Relaxed structures from a DFT study of these cases:
- a 2-atom Sb cluster on bare rutile TiO2(110)
- a single Sb adatom on bare rutile TiO2(110)
- a 3-atom Sb cluster on bare rutile TiO2(110)
- a 4-atom Sb cluster on bare rutile TiO2(110)
- a 5-atom Sb cluster on bare rutile TiO2(110)
- a 6-atom Sb cluster on bare rutile TiO2(110)

They can include metastable forms and reference structures, such as a clean host or a free molecule. Learned potentials proposed many of the starting structures, and made any amorphous part.

A slab (H12O78Sb6Ti36), relaxed in r2SCAN+rVV10 with the first 54 atoms held:
132
Lattice="10.9719 0 0 3.3121 10.4601 0 0 0 28.6" pbc="T T F"
H 0.693 0.504 2
H 3.074 2.247 2
H 5.455 3.991 2
H 7.836 5.734 2
H 10.216 7.477 2
H 12.597 9.221 2
H 6.2 1.511 2.433
O 2.484 1.582 2.391
O 4.865 3.325 2.391
H 8.581 3.255 2.433
H 10.962 4.998 2.433
O 7.245 5.068 2.391
H 2.371 6.741 2.433
O 9.626 6.812 2.391
H 4.751 8.485 2.433
O 12.007 8.555 2.391
H 7.132 10.228 2.433
O 3.415 10.298 2.391
O 6.676 0.872 3.001
O 9.057 2.615 3.001
O 11.438 4.358 3.001
O 2.846 6.102 3.001
O 5.227 7.845 3.001
O 7.608 9.588 3.001
Ti 0 0 4.27
Ti 5.486 0 4.27
O 9.032 0.152 4.27
O 4.321 1.591 4.27
Ti 2.381 1.743 4.27
Ti 7.867 1.743 4.27
O 11.413 1.895 4.27
O 6.701 3.335 4.27
Ti 4.761 3.487 4.27
Ti 10.247 3.487 4.27
O 2.821 3.639 4.27
O 9.082 5.078 4.27
Ti 1.656 5.23 4.27
Ti 7.142 5.23 4.27
O 5.202 5.382 4.27
O 11.463 6.822 4.27
Ti 4.037 6.973 4.27
Ti 9.523 6.973 4.27
O 7.583 7.125 4.27
O 2.871 8.565 4.27
Ti 6.417 8.717 4.27
Ti 11.903 8.717 4.27
O 9.964 8.869 4.27
O 5.252 10.308 4.27
O 6.676 0.872 5.538
O 9.057 2.615 5.538
O 11.438 4.358 5.538
O 2.846 6.102 5.538
O 5.227 7.845 5.538
O 7.608 9.588 5.538
O 2.399 1.734 6.296
O 4.795 3.486 6.297
O 7.167 5.216 6.302
O 9.536 6.949 6.304
O 11.923 8.7 6.299
O 3.331 10.448 6.304
Ti 3.638 2.618 7.417
Ti 10.706 7.792 7.432
O 8.639 0.69 7.538
Ti 1.231 0.849 7.462
O 4.746 1.031 7.545
O 11.024 2.435 7.546
O 2.434 4.187 7.544
O 7.188 7.679 7.545
O 9.573 9.413 7.537
Ti 13.119 9.548 7.461
O 5.668 9.747 7.548
Ti 6.704 0.852 7.615
O 7.125 2.757 7.566
Ti 6.044 4.373 7.555
O 9.512 4.503 7.575
O 4.806 5.937 7.551
Ti 8.313 6.034 7.559
O 11.886 6.255 7.565
Ti 5.255 7.817 7.635
O 3.295 8.004 7.558
Ti 9.089 2.584 7.675
Ti 11.461 4.337 7.669
Ti 2.87 6.073 7.674
Ti 7.633 9.566 7.663
O 2.395 1.735 8.833
O 4.759 3.48 8.832
O 7.156 5.224 8.836
O 9.543 6.976 8.846
O 11.926 8.712 8.836
O 3.325 10.455 8.842
O 6.691 0.841 9.514
O 9.085 2.566 9.533
O 11.472 4.331 9.531
O 2.874 6.091 9.538
O 5.258 7.846 9.526
O 7.618 9.582 9.516
Ti 2.405 1.729 10.617
Ti 4.783 3.473 10.62
Ti 9.541 6.955 10.646
Ti 11.923 8.698 10.622
Ti 3.326 10.451 10.632
Ti 5.562 0.025 10.881
O 4.307 1.604 10.938
O 6.671 3.319 10.9
O 9.104 5.104 10.912
O 11.466 6.85 10.945
Ti 6.376 8.668 10.92
O 10.015 8.834 10.922
O 9.083 0.102 10.973
Ti 7.902 1.738 11.002
O 11.459 1.837 10.971
Ti 10.275 3.467 10.978
O 2.861 3.577 10.969
Ti 1.67 5.201 11.004
Ti 7.158 5.222 10.973
O 5.217 5.319 10.959
Ti 4.017 6.943 11
O 7.646 7.104 10.954
O 2.869 8.592 10.957
O 5.245 10.329 10.959
O 6.675 0.838 12.052
O 9.056 2.635 12.077
O 11.447 4.341 12.075
O 2.857 6.089 12.086
O 5.26 7.831 12.061
O 7.639 9.573 12.091
Sb 7.122 4.936 13.807
Sb 8.01 9.422 14.14
Sb 10.425 8.016 14.235
Sb 9.786 5.28 14.604
Sb 6.338 7.343 15.034
Sb 8.853 7.196 16.54

A slab (H12O78Sb6Ti36), relaxed in PBEsol with the first 54 atoms held:
132
Lattice="10.9719 0 0 3.3121 10.4601 0 0 0 28.6" pbc="T T F"
H 0.693 0.504 2
H 3.074 2.247 2
H 5.455 3.991 2
H 7.836 5.734 2
H 10.216 7.477 2
H 12.597 9.221 2
H 6.2 1.511 2.433
O 2.484 1.582 2.391
O 4.865 3.325 2.391
H 8.581 3.255 2.433
H 10.962 4.998 2.433
O 7.245 5.068 2.391
H 2.371 6.741 2.433
O 9.626 6.812 2.391
H 4.751 8.485 2.433
O 12.007 8.555 2.391
H 7.132 10.228 2.433
O 3.415 10.298 2.391
O 6.676 0.872 3.001
O 9.057 2.615 3.001
O 11.438 4.358 3.001
O 2.846 6.102 3.001
O 5.227 7.845 3.001
O 7.608 9.588 3.001
Ti 0 0 4.27
Ti 5.486 0 4.27
O 9.032 0.152 4.27
O 4.321 1.591 4.27
Ti 2.381 1.743 4.27
Ti 7.867 1.743 4.27
O 11.413 1.895 4.27
O 6.701 3.335 4.27
Ti 4.761 3.487 4.27
Ti 10.247 3.487 4.27
O 2.821 3.639 4.27
O 9.082 5.078 4.27
Ti 1.656 5.23 4.27
Ti 7.142 5.23 4.27
O 5.202 5.382 4.27
O 11.463 6.822 4.27
Ti 4.037 6.973 4.27
Ti 9.523 6.973 4.27
O 7.583 7.125 4.27
O 2.871 8.565 4.27
Ti 6.417 8.717 4.27
Ti 11.903 8.717 4.27
O 9.964 8.869 4.27
O 5.252 10.308 4.27
O 6.676 0.872 5.538
O 9.057 2.615 5.538
O 11.438 4.358 5.538
O 2.846 6.102 5.538
O 5.227 7.845 5.538
O 7.608 9.588 5.538
O 0.034 0.002 6.301
O 2.398 1.738 6.308
O 4.767 3.468 6.302
O 7.151 5.207 6.296
O 9.548 6.956 6.288
O 11.94 8.714 6.296
Ti 8.302 6.102 7.414
Ti 10.741 7.888 7.414
O 8.63 0.709 7.536
Ti 1.205 0.911 7.54
O 4.747 1.012 7.545
Ti 3.551 2.629 7.546
O 7.123 2.762 7.55
Ti 5.875 4.315 7.531
O 9.497 4.514 7.545
O 4.804 5.943 7.537
O 11.886 6.265 7.546
O 7.194 7.682 7.519
O 9.563 9.416 7.518
O 5.687 9.736 7.545
Ti 13.177 9.663 7.53
Ti 6.688 0.874 7.598
O 11.01 2.464 7.557
Ti 9.055 2.636 7.598
O 2.413 4.203 7.558
Ti 2.835 6.115 7.599
Ti 5.228 7.841 7.598
O 3.301 7.999 7.55
Ti 7.595 9.613 7.555
Ti 11.432 4.375 7.666
O 2.408 1.722 8.837
O 4.78 3.485 8.84
O 7.167 5.237 8.822
O 9.536 6.97 8.82
O 11.905 8.705 8.821
O 3.324 10.452 8.841
O 6.679 0.826 9.517
O 9.055 2.613 9.519
O 11.43 4.381 9.541
O 2.861 6.112 9.519
O 5.282 7.838 9.517
O 7.634 9.566 9.542
Ti 7.157 5.242 10.604
Ti 9.519 6.992 10.595
Ti 11.9 8.716 10.604
Ti 5.5 0.035 10.802
Ti 2.348 1.802 10.756
Ti 6.392 8.723 10.802
O 9.02 0.095 10.923
O 4.334 1.605 10.887
Ti 7.974 1.788 10.881
O 11.422 1.867 10.892
O 6.736 3.38 10.913
Ti 4.801 3.469 10.862
O 2.858 3.631 10.893
O 5.273 5.386 10.923
Ti 3.974 6.894 10.88
O 7.62 7.102 10.942
O 2.831 8.554 10.911
O 9.988 8.836 10.942
O 5.248 10.309 10.886
Ti 3.331 10.427 10.854
Ti 10.26 3.524 10.988
O 9.072 5.123 10.969
Ti 12.601 5.238 10.988
O 11.436 6.854 10.969
O 6.656 0.899 12.079
O 9.065 2.591 12.056
O 11.464 4.335 12.083
O 2.88 6.096 12.056
O 5.22 7.881 12.079
O 7.614 9.593 12.109
Sb 2.358 1.786 13.631
Sb 10.906 0.107 13.785
Sb 4.689 3.593 13.788
Sb 6.405 1.496 14.051
Sb 4.728 8.3 14.052
Sb 7.285 10.044 14.105

A slab (H12O78Sb6Ti36), relaxed in rev-vdW-DF2 with the first 54 atoms held:
132
Lattice="10.9719 0 0 3.3121 10.4601 0 0 0 28.6" pbc="T T F"
H 0.693 0.504 2
H 3.074 2.247 2
H 5.455 3.991 2
H 7.836 5.734 2
H 10.216 7.477 2
H 12.597 9.221 2
H 6.2 1.511 2.433
O 2.484 1.582 2.391
O 4.865 3.325 2.391
H 8.581 3.255 2.433
H 10.962 4.998 2.433
O 7.245 5.068 2.391
H 2.371 6.741 2.433
O 9.626 6.812 2.391
H 4.751 8.485 2.433
O 12.007 8.555 2.391
H 7.132 10.228 2.433
O 3.415 10.298 2.391
O 6.676 0.872 3.001
O 9.057 2.615 3.001
O 11.438 4.358 3.001
O 2.846 6.102 3.001
O 5.227 7.845 3.001
O 7.608 9.588 3.001
Ti 0 0 4.27
Ti 5.486 0 4.27
O 9.032 0.152 4.27
O 4.321 1.591 4.27
Ti 2.381 1.743 4.27
Ti 7.867 1.743 4.27
O 11.413 1.895 4.27
O 6.701 3.335 4.27
Ti 4.761 3.487 4.27
Ti 10.247 3.487 4.27
O 2.821 3.639 4.27
O 9.082 5.078 4.27
Ti 1.656 5.23 4.27
Ti 7.142 5.23 4.27
O 5.202 5.382 4.27
O 11.463 6.822 4.27
Ti 4.037 6.973 4.27
Ti 9.523 6.973 4.27
O 7.583 7.125 4.27
O 2.871 8.565 4.27
Ti 6.417 8.717 4.27
Ti 11.903 8.717 4.27
O 9.964 8.869 4.27
O 5.252 10.308 4.27
O 6.676 0.872 5.538
O 9.057 2.615 5.538
O 11.438 4.358 5.538
O 2.846 6.102 5.538
O 5.227 7.845 5.538
O 7.608 9.588 5.538
O 0.033 0.004 6.314
O 2.396 1.741 6.323
O 4.765 3.47 6.314
O 7.15 5.211 6.309
O 9.545 6.961 6.301
O 11.936 8.716 6.308
Ti 8.322 6.073 7.438
Ti 10.762 7.86 7.438
Ti 5.891 4.294 7.548
O 7.195 7.678 7.545
O 9.564 9.413 7.545
Ti 13.192 9.641 7.547
O 8.632 0.705 7.56
Ti 1.224 0.886 7.567
Ti 6.695 0.86 7.621
O 4.748 1.01 7.564
O 11.013 2.459 7.585
Ti 3.567 2.601 7.57
Ti 9.07 2.615 7.633
O 7.125 2.761 7.569
O 2.416 4.199 7.586
O 9.5 4.513 7.568
O 4.806 5.939 7.561
Ti 2.852 6.097 7.631
O 11.886 6.26 7.568
Ti 5.242 7.831 7.622
O 3.302 7.997 7.569
Ti 7.617 9.585 7.586
O 5.689 9.734 7.564
Ti 11.447 4.357 7.709
O 2.411 1.718 8.878
O 4.784 3.483 8.874
O 7.168 5.239 8.856
O 9.534 6.973 8.861
O 11.901 8.705 8.856
O 3.324 10.449 8.874
O 6.675 0.831 9.553
O 9.054 2.617 9.556
O 11.427 4.385 9.588
O 2.857 6.114 9.556
O 5.278 7.843 9.553
O 7.632 9.567 9.578
Ti 7.155 5.242 10.646
Ti 9.518 6.993 10.643
Ti 11.901 8.717 10.646
Ti 2.353 1.793 10.811
Ti 5.502 0.034 10.856
O 4.332 1.608 10.945
Ti 7.963 1.792 10.925
O 11.417 1.876 10.936
Ti 4.791 3.479 10.898
O 2.851 3.638 10.937
Ti 3.974 6.905 10.923
Ti 6.393 8.721 10.858
O 5.245 10.311 10.945
Ti 3.322 10.438 10.895
O 9.013 0.1 10.962
O 6.734 3.38 10.957
O 9.071 5.123 11.026
O 5.27 5.394 10.962
O 11.435 6.854 11.026
O 7.615 7.106 10.998
O 2.831 8.556 10.956
O 9.984 8.841 10.999
Ti 10.258 3.525 11.052
Ti 12.602 5.24 11.052
O 6.658 0.901 12.141
O 9.059 2.587 12.121
O 2.885 6.101 12.121
O 5.217 7.88 12.141
O 11.465 4.334 12.16
O 7.609 9.599 12.17
Sb 2.35 1.798 13.732
Sb 10.863 0.087 13.844
Sb 4.724 3.626 13.844
Sb 6.44 1.505 14.134
Sb 4.706 8.269 14.134
Sb 7.298 10.023 14.191

A slab (H12O78Sb6Ti36), relaxed in PBEsol with the first 54 atoms held:
132
Lattice="10.9719 0 0 3.3121 10.4601 0 0 0 28.6" pbc="T T F"
H 0.693 0.504 2
H 3.074 2.247 2
H 5.455 3.991 2
H 7.836 5.734 2
H 10.216 7.477 2
H 12.597 9.221 2
H 6.2 1.511 2.433
O 2.484 1.582 2.391
O 4.865 3.325 2.391
H 8.581 3.255 2.433
H 10.962 4.998 2.433
O 7.245 5.068 2.391
H 2.371 6.741 2.433
O 9.626 6.812 2.391
H 4.751 8.485 2.433
O 12.007 8.555 2.391
H 7.132 10.228 2.433
O 3.415 10.298 2.391
O 6.676 0.872 3.001
O 9.057 2.615 3.001
O 11.438 4.358 3.001
O 2.846 6.102 3.001
O 5.227 7.845 3.001
O 7.608 9.588 3.001
Ti 0 0 4.27
Ti 5.486 0 4.27
O 9.032 0.152 4.27
O 4.321 1.591 4.27
Ti 2.381 1.743 4.27
Ti 7.867 1.743 4.27
O 11.413 1.895 4.27
O 6.701 3.335 4.27
Ti 4.761 3.487 4.27
Ti 10.247 3.487 4.27
O 2.821 3.639 4.27
O 9.082 5.078 4.27
Ti 1.656 5.23 4.27
Ti 7.142 5.23 4.27
O 5.202 5.382 4.27
O 11.463 6.822 4.27
Ti 4.037 6.973 4.27
Ti 9.523 6.973 4.27
O 7.583 7.125 4.27
O 2.871 8.565 4.27
Ti 6.417 8.717 4.27
Ti 11.903 8.717 4.27
O 9.964 8.869 4.27
O 5.252 10.308 4.27
O 6.676 0.872 5.538
O 9.057 2.615 5.538
O 11.438 4.358 5.538
O 2.846 6.102 5.538
O 5.227 7.845 5.538
O 7.608 9.588 5.538
O 2.401 1.733 6.3
O 4.8 3.484 6.302
O 7.17 5.217 6.303
O 9.537 6.945 6.309
O 11.924 8.697 6.303
O 3.333 10.446 6.308
Ti 3.652 2.6 7.421
Ti 10.716 7.777 7.437
O 8.64 0.688 7.535
Ti 1.247 0.83 7.463
O 4.748 1.027 7.548
O 11.026 2.435 7.544
O 2.436 4.186 7.542
O 7.19 7.675 7.548
O 9.574 9.41 7.538
Ti 13.134 9.527 7.461
Ti 6.717 0.839 7.622
O 7.128 2.753 7.566
Ti 6.056 4.354 7.55
O 9.516 4.5 7.577
O 4.81 5.934 7.553
Ti 8.328 6.02 7.557
O 11.891 6.252 7.568
Ti 5.268 7.8 7.641
O 3.299 8 7.56
O 5.671 9.742 7.55
Ti 9.103 2.569 7.671
Ti 11.47 4.323 7.67
Ti 2.878 6.057 7.675
Ti 7.646 9.555 7.671
O 2.396 1.737 8.834
O 4.759 3.483 8.835
O 7.161 5.218 8.847
O 11.926 8.713 8.838
O 3.325 10.456 8.843
O 9.546 6.978 8.851
O 6.694 0.831 9.516
O 9.089 2.558 9.531
O 11.481 4.327 9.531
O 2.884 6.084 9.54
O 5.263 7.838 9.529
O 7.622 9.575 9.518
Ti 2.406 1.729 10.618
Ti 4.788 3.466 10.624
Ti 11.928 8.696 10.624
Ti 3.326 10.454 10.631
Ti 9.549 6.95 10.654
Ti 5.563 0.017 10.897
O 4.307 1.603 10.94
O 6.67 3.313 10.897
O 9.109 5.102 10.893
Ti 7.157 5.231 10.92
O 11.472 6.849 10.948
Ti 6.374 8.674 10.93
O 10.023 8.833 10.942
O 9.085 0.1 10.979
Ti 7.902 1.735 10.991
O 11.46 1.836 10.981
Ti 10.274 3.465 10.973
O 2.86 3.572 10.98
Ti 1.675 5.194 11.002
O 5.224 5.312 10.986
Ti 4.019 6.944 11.001
O 7.651 7.098 10.965
O 2.874 8.591 10.963
O 5.245 10.328 10.964
O 6.68 0.839 12.051
O 9.051 2.64 12.069
O 11.442 4.342 12.076
O 2.859 6.083 12.082
O 5.262 7.826 12.067
O 7.634 9.573 12.09
Sb 7.257 4.881 13.757
Sb 10.455 8.074 14.224
Sb 7.993 9.367 14.173
Sb 9.905 5.322 14.556
Sb 6.376 7.232 15.01
Sb 8.893 7.197 16.506

A slab (H12O78Sb6Ti36), relaxed in rev-vdW-DF2 with the first 54 atoms held:
132
Lattice="10.9719 0 0 3.3121 10.4601 0 0 0 28.6" pbc="T T F"
H 0.693 0.504 2
H 3.074 2.247 2
H 5.455 3.991 2
H 7.836 5.734 2
H 10.216 7.477 2
H 12.597 9.221 2
H 6.2 1.511 2.433
O 2.484 1.582 2.391
O 4.865 3.325 2.391
H 8.581 3.255 2.433
H 10.962 4.998 2.433
O 7.245 5.068 2.391
H 2.371 6.741 2.433
O 9.626 6.812 2.391
H 4.751 8.485 2.433
O 12.007 8.555 2.391
H 7.132 10.228 2.433
O 3.415 10.298 2.391
O 6.676 0.872 3.001
O 9.057 2.615 3.001
O 11.438 4.358 3.001
O 2.846 6.102 3.001
O 5.227 7.845 3.001
O 7.608 9.588 3.001
Ti 0 0 4.27
Ti 5.486 0 4.27
O 9.032 0.152 4.27
O 4.321 1.591 4.27
Ti 2.381 1.743 4.27
Ti 7.867 1.743 4.27
O 11.413 1.895 4.27
O 6.701 3.335 4.27
Ti 4.761 3.487 4.27
Ti 10.247 3.487 4.27
O 2.821 3.639 4.27
O 9.082 5.078 4.27
Ti 1.656 5.23 4.27
Ti 7.142 5.23 4.27
O 5.202 5.382 4.27
O 11.463 6.822 4.27
Ti 4.037 6.973 4.27
Ti 9.523 6.973 4.27
O 7.583 7.125 4.27
O 2.871 8.565 4.27
Ti 6.417 8.717 4.27
Ti 11.903 8.717 4.27
O 9.964 8.869 4.27
O 5.252 10.308 4.27
O 6.676 0.872 5.538
O 9.057 2.615 5.538
O 11.438 4.358 5.538
O 2.846 6.102 5.538
O 5.227 7.845 5.538
O 7.608 9.588 5.538
O 2.401 1.733 6.313
O 4.797 3.485 6.314
O 7.167 5.217 6.318
O 9.536 6.946 6.32
O 11.925 8.698 6.316
O 3.333 10.446 6.323
Ti 3.629 2.637 7.438
Ti 1.22 0.869 7.485
Ti 10.691 7.808 7.451
Ti 13.105 9.567 7.484
O 8.64 0.689 7.559
Ti 6.692 0.865 7.646
O 4.746 1.03 7.573
O 11.025 2.435 7.568
O 7.125 2.756 7.592
O 2.434 4.187 7.568
Ti 6.034 4.393 7.581
O 9.514 4.503 7.602
O 4.806 5.936 7.575
Ti 8.298 6.049 7.584
O 11.888 6.254 7.595
O 7.189 7.679 7.566
O 3.296 8.003 7.588
O 9.573 9.412 7.556
O 5.669 9.745 7.576
Ti 9.08 2.597 7.706
Ti 11.454 4.351 7.704
Ti 2.863 6.086 7.712
Ti 5.245 7.831 7.669
Ti 7.624 9.577 7.694
O 2.394 1.736 8.872
O 4.757 3.483 8.872
O 7.156 5.226 8.876
O 9.543 6.98 8.883
O 11.925 8.712 8.874
O 3.325 10.455 8.881
O 6.693 0.834 9.554
O 9.087 2.563 9.573
O 11.475 4.329 9.575
O 2.878 6.088 9.586
O 5.262 7.842 9.57
O 7.621 9.578 9.556
Ti 2.406 1.729 10.662
Ti 4.785 3.47 10.666
Ti 9.543 6.953 10.688
Ti 11.926 8.694 10.665
Ti 3.328 10.449 10.677
Ti 5.561 0.019 10.941
O 6.675 3.312 10.947
O 9.083 0.098 11.033
O 4.309 1.603 10.994
O 11.458 1.837 11.031
Ti 10.277 3.462 11.031
O 2.86 3.578 11.033
O 9.109 5.099 10.958
Ti 7.163 5.219 11.02
O 5.222 5.317 11.037
O 11.467 6.846 11.009
O 7.649 7.101 11.025
O 2.873 8.588 11.014
Ti 6.38 8.672 10.977
O 10.018 8.832 10.992
O 5.247 10.328 11.018
Ti 7.904 1.73 11.052
Ti 1.673 5.199 11.065
Ti 4.022 6.943 11.062
O 6.676 0.841 12.118
O 9.055 2.632 12.141
O 11.44 4.345 12.147
O 5.262 7.832 12.133
O 2.855 6.092 12.159
O 7.635 9.577 12.151
Sb 7.214 4.858 13.863
Sb 10.463 8.104 14.343
Sb 7.983 9.427 14.25
Sb 9.894 5.327 14.657
Sb 6.341 7.268 15.084
Sb 8.866 7.204 16.633
